Simulation summary

OsAl (#221), iridium diffusion via vacancies, on the Os sublattice, in a pair with one Os vacancy / DFT-r2SCAN / Bader atomic charge of iridium in the transition-state configuration: -2.37 e / magnetic moment of Ir at the transition state: 0 μ_B / relaxation volume at the saddle point: 1.9 Å3 / minimum Ir-Al distance at the transition state: 2.59 Å / minimum Ir-Os distance at the transition state: 2.90 Å
Ni2Al3 (P-3m1), Ir migration by the vacancy mechanism, on Ni's site, paired with a vacancy of Ni / DFT-r2SCAN / Bader charge of Ir in the lowest-energy configuration: -4.65 e / m_Ir, lowest-energy state: 0 μ_B / ΔV_rel (ground state): 4.9 Å3 / closest Ir-Al contact in the lowest-energy structure: 2.44 Å / closest Ir-Ni contact in the lowest-energy structure: 2.74 Å
WN (Pm-3m), Ir migration by the interstitial mechanism / DFT-r2SCAN / Bader atomic charge of iridium in the transition-state configuration: 0.45 e / magnetic moment of Ir at the transition state: 0 μ_B / relaxation volume at the saddle point: 14.2 Å3 / minimum Ir-N distance at the transition state: 2.07 Å / minimum Ir-W distance at the transition state: 2.69 Å